aqueous cleavage of the Si-H bond of Si-H at a corner of a ten-atom cage cut from silicon and capped with H, as on a (111) face (a cluster model of silicon) by acid hydrolysis with H3O⁺, direct reaction in 1 M etchant without forming an adduct, 3 extra explicit solvent waters; LC-ωPBE-D3(BJ)/SMD//B3LYP-D4 (remark: this method missed its lab check; probably too high, as the hydronium must stay beside the bond); G<sub>rel</sub> of the reactant complex (RC) at 25 °C, with the infinitely separated reactants set to zero 29.5 kJ mol⁻¹; Gibbs energy of activation Δ‡G from separated reactants (silicon–oxygen bond formation, silicon–hydrogen bond cleavage and 2 hydrogen transfers, T = 25 °C) 192.1 kJ mol⁻¹; ΔG<sub>PC</sub> relative to isolated reactants (T = 25 °C) 0.5 kJ mol⁻¹
reaction Rh(CH2CHCH2)* → Rh* + CH2CHCH2* on Al/Rh-terminated RhAl(110) precovered with 3.0 Cl per nm², slab area 1.01 × 10⁻¹⁴ cm² per cell; harmonic transition-state theory on r²SCAN+rVV10//rev-vdW-DF2 (remark: the same calculation in rev-vdW-DF2 missed its lab check on clean surfaces' barriers; the layer rearranges into a higher form than its reference, and a lower one may exist; DFT didn't follow the whole path); log10(k<sub>1</sub>/s⁻¹), forward step, T = 200 °C 1.5; log10(k<sub>1</sub>/s⁻¹), forward step, T = 300 °C 3.5; log10(k<sub>1</sub>/s⁻¹), forward step, T = 400 °C 4.9
ZrHfO<sub>4</sub> (Pc, #7), H interstitial defect complexed with substitutional Y on the Hf site, polar orthorhombic phase, Hf and Zr in alternate (001) planes, charge -1, spin 1/2, about C1 symmetry, nucleus: Zr with 7 O at 2.10 to 2.30 Å and 1 H at 2.57 Å, with the most spin; r²SCAN on HSE06 geometries (remark: not checked against measurements; this charge is never the stable one); ⁹¹Zr quadrupole coupling constant C<sub>Q</sub> 30.3 MHz
Ge, H interstitial defect complexed with substitutional Si, at the measured lattice, charge 0, spin 1/2, about C3v symmetry, nucleus: Ge with 4 Ge at 2.43 to 2.45 Å, 6.65 Å from the atom with the most spin, mean of 3 alike; HSE (remark: this charge is never the stable one; probably depends on the cell's size; the isotropic part lacks core polarization); smallest-magnitude principal value of the ⁷³Ge hyperfine tensor -11.1 MHz; germanium-73 hyperfine tensor eigenvalue with the middle absolute value -11.7 MHz; largest-magnitude principal value of the ⁷³Ge hyperfine tensor -12.1 MHz